When the reaction HfCl4 → HfCl3* + Cl* at a full inhibitor layer of bis(dimethylamino)dimethylsilane (bound by SiMe2(NMe2)2 → SiC6H17N2* + ½ H2; 1.9 per nm²) on clean (0001) surface of ruthenium (1.57 nm² cell, gas at 10 Pa) is calculated with transition-state theory on rev-vdW-DF2//r2SCAN+rVV10 (remark: not checked against measurements; an unconfirmed saddle; the inhibitors move aside, over an unknown barrier; the product can fall back, so it assumes a further step that takes 1 s; with estimated vibrations), the log10 of the net turnover frequency in s⁻¹ at 150 °C, neglecting competing reactions is -1.1, the log10 of the net turnover frequency in s⁻¹ at 250 °C, neglecting competing reactions is -3.4 and the log10 of the net turnover frequency in s⁻¹ at 350 °C, neglecting competing reactions is -4.9.